Computed values

According to DD-PBE0 on HSE06 geometries, a substitutional ruthenium impurity at the gallium site (RuGa) in zinc-blende gallium(III) phosphide (charge -1, spin 1, about C3v symmetry, nucleus: Ga with 4 P at 2.37 to 2.38 Å, 3.73 Å from the atom with the most spin, mean of 3 alike) (remark: the ground state is unsure; the isotropic part lacks core polarization) has an A_iso(⁶⁹Ga) of -11.5 MHz and a b(⁶⁹Ga) (axial hf term, A∥ = a + 2b) of -0.65 MHz.
According to RPBE on rescaled r2SCAN geometries, cleavage through a sheet of interstitial H in the (100) plane of Ir (space group Fm-3m) (27.08 H per nm² or 2 per primitive cell of the plane, neutral cell, cut between atomic planes 1.92 Å apart) (remark: not checked against measurements; the guests by themselves already part the crystal) has a change in unrelaxed cleavage energy per H atom with respect to the pristine crystal of -1.35 eV, a rigid-block cohesive strength estimated at the separation of maximum traction in r2SCAN of -1.00 GPa and a relative change in peak traction compared with the pure crystal, estimated at the r2SCAN peak opening of -102.4 %.
According to DD-PBE0 on HSE06 geometries, Ge on Y's site next to a vacancy of Y in cubic Y2O3 (space group Ia-3) (charge -1, spin 1/2, on the Y site with 6 O at a mean 2.28 Å and the Y site with 6 O at a mean 2.28 Å, about C1 symmetry, nucleus: Y with 6 O at 2.20 to 2.49 Å, 2.21 Å from the atom with the most spin) (remark: this charge is never the stable one; the isotropic part lacks core polarization) has an isotropic part of the ⁸⁹Y hyperfine tensor of 8.72 MHz and a ⁸⁹Y uniaxial hyperfine constant (A∥ − a_iso)/2 of -0.11 MHz.
At the r2SCAN on HSE06 geometries level, the tantalum-yttrium pair (TaZr–YZr) in m-zirconium dioxide (charge -1, spin 1/2, about C1 symmetry, nucleus: Ta with 7 O at 2.01 to 2.24 Å, part of the defect and with the most spin) (remark: transition-metal guests' couplings missed their lab check; the orbital term is left out, and may be large; the isotropic part lacks core polarization; in a test radical the isotropic part was over 25% off the all-electron value) shows an anisotropic hf constant b(¹⁸¹Ta) (defined by A∥ = a + 2b) of -51.5 MHz.